Simulation summary

ωB97M-V//r2SCAN+rVV10 gives Me2AlCl on bare GaAs(110) (coverage 0.74 per nm², intact) (remark: the same calculation in r2SCAN+rVV10 missed its lab check; counts from the monomer, though the vapour can be largely dimers) an E_ad (negative values indicate attraction to the surface) of -1.63 eV.
HSE06 on r2SCAN+rVV10 geometries gives polar orthorhombic (Pca21) HfO2 with uncompensated vacancies on 1.56% of the O sites (clamped to the polar phase's (111) plane at +2% biaxial strain, in its own lowest orientation, Hf32O63 cell) (remark: not checked against measurements) a highest occupied energy level vs. that of the ferroelectric Pca2_1 film, aligned on the anions of 0.00 eV and a ΔE_CBM vs polar Pca21 film (anion alignment) of 0.00 eV.
r2SCAN gives F occupying the oxygen site in amorphous 1:2:1 In-Ga-Zn oxide (charge -1, as a fluoride ion, with two electrons trapped near it, with F bonded to Ga at 1.86 Å, Zn at 2.02 Å) (remark: a learned potential made the glass; in a larger cell the conduction band may take its electrons) a largest harmonic vibrational wavenumber with only the defect atoms free to move of 466 1/cm and a Bader charge of that F of -0.79 e.
harmonic transition-state theory on RPBE//rev-vdW-DF2 predicts that the reaction CoCp2* → Co(cyclo[CCHCHCHCH])(Cp)* + H* on Co(0001) (remark: it probably has a faster way to split) has a log10 of the forward rate constant in s⁻¹ at 200 °C of 6.6, a log10 of the forward rate constant in s⁻¹ at 300 °C of 7.6, a log10 of the forward rate constant in s⁻¹ at 400 °C of 8.3, a lg(k_rev/s⁻¹) at 300 °C, site-normalised, unit coverages of 2.7 and a log10 of the reactive sticking coefficient at 300 °C of -9.6.
RPBE-D3//r2SCAN+rVV10 gives the BCl3 adsorption complex on OH-covered amorphous SiO2, with 4.1 OH groups/nm² (coverage 0.69 per nm², intact) (remark: the same calculation in r2SCAN+rVV10 missed its lab check; one small patch, and a learned potential made the glass; the surface is metastable, as it has a lower form) an E_ad (negative values indicate attraction to the surface) of -0.53 eV.
harmonic transition-state theory on optB88-vdW//rev-vdW-DF2 predicts that the decomposition of surface-bound RhH(PF3)3 to surface-bound Rh(PF3)3 and hydrogen adatom on Rh(111) (remark: the same calculation in rev-vdW-DF2 missed its lab check on barriers) has a log10 of the forward rate constant in s⁻¹ at 200 °C of 12.9, a log10 of the forward rate constant in s⁻¹ at 300 °C of 12.9 and a log10 of the forward rate constant in s⁻¹ at 400 °C of 12.9.
LAK on r2SCAN geometries predicts that an O atom (bonded to 4 In at 2.12 to 2.40 Å) in amorphous form of In2O3 (defect-free, quenched sample 4) (remark: such values missed their lab check; a learned potential made the glass) has a ¹⁷O NMR quadrupolar coupling parameter C_Q of 3.28 MHz.
r2SCAN+rVV10 gives a freestanding HfO2 membrane with (010) faces and 6 cation layers, derived from the monoclinic P21/c polymorph (with 2 × (O replaced by 2 F) on each face per 26 Å² cell) (remark: not checked against measurements) a σ_surf along the 5.09 Å cell vector (tension-positive convention) of 0.08 N/m, a surface stress τ transverse to the 5.09 Å unit-cell edge (τ > 0 tensile) of -0.78 N/m and an absolute in-plane shear surface stress parallel to the 5.09 Å cell edge of 0.38 N/m.